Computed values

AlN, Ti atom occupying an Al lattice site neighboring a Li atom occupying an Al lattice site, charge -2, spin 1/2, about Cs symmetry, nucleus: Al with 4 N at 1.86 to 1.92 Å, 3.26 Å from the atom with the most spin, mean of 2 alike
functional: PBEsol on HSE06 geometries
quadrupole coupling eQVzz/h of ²⁷Al: -3.68 MHz
net spin on the atom (in its Voronoi cell): 0.009 electrons

alpha-Al₂O₃ (#167), Be atom occupying an Al lattice site, charge +1, spin 1, about C1 symmetry, nucleus: Al with 6 O at 1.83 to 1.99 Å, 1.87 Å from the atom with the most spin
functional: DD-PBE0 on HSE06 geometries
quadrupole coupling eQVzz/h of ²⁷Al: -2.28 MHz
net spin on the atom (in its Voronoi cell): -0.008 electrons